Q: What does r²SCAN give for Zn2Ge3O8 (P4332, #212) (temperature: 600 K)?
A: The median free path (heat carriers) is 61 nm, the median speed (heat carriers) is 3.6 km/s and the median lifetime (heat carriers) is 17 ps.

Task: estimate the r²SCAN result for AgMg2GaS4 (I-42m) (at 600 K).
Answer: median free path (heat carriers) 15 nm, median speed (heat carriers) 2.2 km/s and median lifetime (heat carriers) 6.4 ps

Task: estimate the r²SCAN result for Cr2NiB2 (Immm, #71) (temperature: 600 K).
Answer: median free path (heat carriers) 27 nm, median speed (heat carriers) 4.6 km/s and median lifetime (heat carriers) 5.1 ps

Task: estimate the r²SCAN result for olivine-type NaTbGeO4 (temperature: 300 K).
Answer: median free path (heat carriers) 32 nm, median speed (heat carriers) 2.6 km/s and median lifetime (heat carriers) 12 ps

Task: estimate the r²SCAN+U result for AgCoRhF6 (P312, #149) (temperature: 600 K).
Answer: median free path (heat carriers) 3.9 nm, median speed (heat carriers) 1.7 km/s and median lifetime (heat carriers) 1.9 ps

Task: estimate the r²SCAN result for Sr4ZrN4 (P-1, #2) (temperature: 300 K).
Answer: median free path (heat carriers) 34 nm, median speed (heat carriers) 2.7 km/s and median lifetime (heat carriers) 11 ps

Q: What does r²SCAN+rVV10 give for BiMnSe2I (C2/m, #12) (temperature: 300 K)?
A: The median free path (heat carriers) is 11 nm, the median speed (heat carriers) is 1.4 km/s and the median lifetime (heat carriers) is 7.9 ps.

Task: estimate the r²SCAN result for HfSnO4 (I41md, #109) (temperature: 600 K).
Answer: median free path (heat carriers) 28 nm, median speed (heat carriers) 3.2 km/s and median lifetime (heat carriers) 8.2 ps

Task: estimate the r²SCAN result for BaSrCaSeO6 (F-43m) (at 300 K).
Answer: median free path (heat carriers) 3.1 nm, median speed (heat carriers) 2.4 km/s and median lifetime (heat carriers) 1.6 ps

Q: What does r²SCAN give for Ti2FeNiSb2 (R3m, #160) (temperature: 300 K)?
A: The median free path (heat carriers) is 89 nm, the median speed (heat carriers) is 3.1 km/s and the median lifetime (heat carriers) is 25 ps.

Q: What does r²SCAN+rVV10 give for CrSBr (Pmmn, #59) (temperature: 600 K)?
A: The median free path (heat carriers) is 14 nm, the median speed (heat carriers) is 2.6 km/s and the median lifetime (heat carriers) is 5.5 ps.

Q: What does r²SCAN give for RbGeIO6 (P312, #149) (temperature: 600 K)?
A: The median free path (heat carriers) is 6.6 nm, the median speed (heat carriers) is 2.6 km/s and the median lifetime (heat carriers) is 2.4 ps.

Task: estimate the r²SCAN+U result for Sr2MnAsO6 (I4/m, #87) (temperature: 300 K).
Answer: median free path (heat carriers) 18 nm, median speed (heat carriers) 3.3 km/s and median lifetime (heat carriers) 5.3 ps

Q: What does r²SCAN give for La3SbN2 (Pmmn, #59) (temperature: 300 K)?
A: The median free path (heat carriers) is 13 nm, the median speed (heat carriers) is 1.7 km/s and the median lifetime (heat carriers) is 8.2 ps.

Task: estimate the r²SCAN result for Sr2InGaO5 (Cmc21, #36) (temperature: 600 K).
Answer: median free path (heat carriers) 9.8 nm, median speed (heat carriers) 2.6 km/s and median lifetime (heat carriers) 3.2 ps

Q: What does r²SCAN+U give for NiSiO3 (C2/c, #15) (temperature: 300 K)?
A: The median free path (heat carriers) is 18 nm, the median speed (heat carriers) is 3.5 km/s and the median lifetime (heat carriers) is 5.1 ps.